Calculated properties

Compound & Method & Interface energy [J/m²] \\
\hline
NbSi$_2$/4H-SiC(0001) & r²SCAN & 2.56 \\
Y3Au2 on ZnS(001) & r²SCAN & -2.33 \\